Formula; Space group; Method; Result
Nb3Rh; Pm-3n; DFT-r2SCAN; "intrinsic London penetration depth from r²SCAN, with any correction for spin-orbit coupling 61 nm; intrinsic coherence length ξ0 (r²SCAN, SOC-corrected where applicable) 1000 nm; λ × mean-squared phonon energy from r2SCAN (SOC correction included, if any) 148 meV²; Allen–Dynes logarithmic average frequency 17.7 meV"
Sc3AsS2; Immm; DFT-r2SCAN; "intrinsic London penetration depth from r²SCAN, with any correction for spin-orbit coupling 44 nm; intrinsic coherence length ξ0 (r²SCAN, SOC-corrected where applicable) 1035 nm; λ × mean-squared phonon energy from r2SCAN (SOC correction included, if any) 242 meV²; logarithmic moment ω_log of the Eliashberg spectral function at the r2SCAN level, after any spin-orbit correction 21.4 meV; Bc(0 K) 6 mT"
V3GaC2; P6_3/mmc; DFT-r2SCAN; "intrinsic London penetration depth from r²SCAN, with any correction for spin-orbit coupling 65 nm; intrinsic coherence length ξ0 (r²SCAN, SOC-corrected where applicable) 1351 nm; λ × mean-squared phonon energy from r2SCAN (SOC correction included, if any) 943 meV²; Allen–Dynes logarithmic average frequency 39.3 meV"
Ti3SiC2; P63/mmc; DFT-r2SCAN; "intrinsic London penetration depth from r²SCAN, with any correction for spin-orbit coupling 54 nm; intrinsic coherence length ξ0 (r²SCAN, SOC-corrected where applicable) 1969 nm; λ × mean-squared phonon energy from r2SCAN (SOC correction included, if any) 604 meV²; Allen–Dynes logarithmic average frequency 29.8 meV"
A15 Mo3Si; -; DFT-r2SCAN; "intrinsic London penetration depth from r²SCAN, with any correction for spin-orbit coupling 40 nm; intrinsic coherence length ξ0 (r²SCAN, SOC-corrected where applicable) 821 nm; λ × mean-squared phonon energy from r2SCAN (SOC correction included, if any) 307 meV²; logarithmic moment ω_log of the Eliashberg spectral function at the r2SCAN level, after any spin-orbit correction 25.1 meV"
Er3RhZn2; P-3m1; DFT-r2SCAN; "intrinsic London penetration depth from r²SCAN, with any correction for spin-orbit coupling 60 nm; intrinsic coherence length ξ0 (r²SCAN, SOC-corrected where applicable) 1411 nm; λ × mean-squared phonon energy from r2SCAN (SOC correction included, if any) 65 meV²; Allen–Dynes logarithmic average frequency 10.2 meV"
Nb2GeC MAX phase; P6_3/mmc; DFT-r2SCAN; "intrinsic London penetration depth from r²SCAN, with any correction for spin-orbit coupling 51 nm; intrinsic coherence length ξ0 (r²SCAN, SOC-corrected where applicable) 1496 nm; λ × mean-squared phonon energy from r2SCAN (SOC correction included, if any) 575 meV²; Allen–Dynes logarithmic average frequency 27.2 meV"